Task: estimate the rev-vdW-DF2 result for the step in which adsorbed CCHC(C)CHO and adsorbed O react to give adsorbed CCHC(C)CO and adsorbed OH on Ru(10-11).
Answer: C-H distance in the transition state (breaking bond) 1.49 Å, H-O distance in the transition state (forming bond) 1.15 Å, magnitude of the transition state's imaginary frequency (rigid slab) 1161 cm-1, net Bader charge on the adsorbate in the transition state -2.11 e and zero-point correction to the forward barrier -0.16 eV

Task: estimate the rev-vdW-DF2 result for CH₂CHCHCHO* → CH₂CHCHCO* + H* on Ir(211).
Answer: C-H distance in the transition state (breaking bond) 1.34 Å, magnitude of the transition state's imaginary frequency (rigid slab) 110 cm-1, net Bader charge on the adsorbate in the transition state -0.22 e and zero-point correction to the forward barrier -0.13 eV